## hydrogen-terminated Si(001)-2×1 surface, in-plane strain +1.5% (positive = tensile), reaction C (second layer) + Si (top layer) → C (top layer) + Si (second layer) (direct exchange between the top two layers; the two bonded atoms swap places directly, with no adatom or vacancy to help), slab model with a 2.44 nm² lateral cell
transition-state theory on RPBE//r²SCAN+rVV10 results
remark: not checked against measurements
log10 of the rate constant in s⁻¹ at 400 °C: -8.7
log10 of the rate constant in s⁻¹ at 600 °C: -3.6
log10 of the rate constant in s⁻¹ at 800 °C: -0.4
log10 of the rate constant in s⁻¹ at 1000 °C: 1.8

## h-BN [P63/mmc], W on B's site
DD-RSH-CAM results
remark: spin-orbit coupling matters here, and is left out; less sure for a partly filled d or f shell
ε(+2/+1) − Ev: 1.46 eV
Ec − ε(+2/+1): 5.27 eV
ε(+1/0) − Ev: 3.90 eV
Ec − ε(+1/0): 2.83 eV
ε(0/-1) − Ev: 4.60 eV
Ec − ε(0/-1): 2.13 eV

## Si-terminated NbSi2(10-12) surface with one Si atom at 0.4 Å depth replaced by Cl, optimized geometry has Cl off its nominal site
r²SCAN+rVV10 on rescaled rev-vdW-DF2 geometries results
remark: the same calculation in rev-vdW-DF2 missed its lab check on pure metals
formation energy of substitutional Cl on the Si site relative to HCl(g) − 1/2 H2(g) and Si(s): -1.20 eV
energy change on moving the impurity to this site from an equivalent site 4.1 Å below the surface: -4.08 eV

## clean GaN(10-10) surface, ordered monolayer of the thiol C8H18S (R-SH → RS* + H*, R = octyl, H* on a surface anion), packing density 2.43 molecules/nm², 2 per supercell
rev-vdW-DF2 results
remark: not checked against measurements
monolayer formation energy per molecule from the uncoated substrate and the vapor (negative values favorable): -3.24 eV
area-normalised energy of reaction between the uncoated substrate and the vapour (negative when exothermic): -7.9 eV/nm²

## (110) surface of silicon with every outermost atom terminated by a single hydrogen atom, etch step (*Si)(*SiH)2SiH + H(g) → (*SiH)2SiH2 + *Si• (H• breaking the Si-Si back bond), simulation box with 1.25 nm² in-plane area
rev-vdW-DF2//r²SCAN+rVV10 results
remark: not checked against measurements
relative energy of the product (separated reactants = 0): -1.03 eV

## diamond (carbon), Ti_C, charge -1, spin 1/2, about D2d symmetry, nucleus: Ti with 12 C at 1.85 to 2.58 Å, part of the defect and with the most spin
PBEsol on HSE06 geometries results
remark: not checked against measurements
quadrupole coupling constant eQV_zz/h for titanium-47: 21.3 MHz

## TiSi2 [Fddd], S trapped at a vacancy of Si, S next to 5 Ti and 7 Si
r2SCAN results
shortest S-Ti interatomic distance: 2.48 Å
shortest S-Si interatomic distance: 2.64 Å
S offset from the closest perfect-lattice Si position (a vacancy): 0.03 Å

## second transition state in the aqueous oxidation of the Si-Si bond of SiH2-Si on an edge of a ten-atom cage cut from silicon and capped with H, as on a (100) face (a cluster model of silicon) by H2O2, 3 further explicit waters, etchant at 1 mol/L, multistep oxidation; at this point: Si-O forms, Si-Si breaks and O-O breaks
ωB97M-V/SMD//B3LYP-D4 results
Wiberg bond order (WBO) of the silicon–silicon bond to the leaving group: 0.84
IAO charge on the central Si atom: 0.20 e
IAO charge on the leaving Si: 0.37 e
Wiberg bond index of the forming Si–O bond: 0.10

## gaseous SnMe(SiH3), name: methyl(silyl)tin
ωB97X-D3(BJ) results
Hirshfeld charge of the tin atom: 0.28 e
net Hirshfeld charge on the Me ligand: -0.15 e
silyl Hirshfeld charge: -0.12 e

## parallel bilayer InSe with AbbA BccB stacking, biaxial strain of -4%, stacking sequence read from the bottom up, capital letters denote anions
r²SCAN+rVV10 results
remark: not checked against measurements
d_int (distance between the layers' facing atomic planes): 3.193 Å
out-of-plane potential difference (top minus bottom, in vacuum): -8.5 mV
rigid-layer shear mode frequency: 11.4 cm⁻¹
rigid-layer compressional mode frequency: 22.3 cm⁻¹
⟨φ⟩_top − ⟨φ⟩_bottom (layer averages of the electrostatic potential at the atoms): -8.2 mV
interlayer electron transfer (bottom to top): 0.34 ×10¹² cm⁻²

## Mo(110) surface reaction step MoOCl3(s) + Si(CH3)3(s) → MoOCl2(s) + SiCl(CH3)3(s), with (s) denoting an adsorbed surface species
harmonic transition-state theory on rev-vdW-DF2 results
remark: this method missed its lab check on barriers; only an estimate, as no saddle converged
log₁₀(k1/s⁻¹), forward step, per site with θ = 1 for each adsorbed reactant, T = 200 °C: -7.6
log₁₀(k1/s⁻¹), forward step, per site with θ = 1 for each adsorbed reactant, T = 300 °C: -4.1
log₁₀(k1/s⁻¹), forward step, per site with θ = 1 for each adsorbed reactant, T = 400 °C: -1.7
log10 of the reverse rate coefficient in s⁻¹ per surface site at 300 °C, for unit coverages of the reacting species: 5.6

## reaction Al(C2H5)2(Cp)* → Al(C2H5)2* + (Cp)* on Al-terminated θ-CuAl2(001)
rev-vdW-DF2 results
aluminum-carbon distance in the activated complex (bond being broken): 2.24 Å
TS imaginary mode frequency with a frozen slab (absolute value): 70 cm⁻¹
net QTAIM charge on the adsorbate in the transition state: -1.70 e
ΔE_ZPE‡ for the forward reaction: -0.02 eV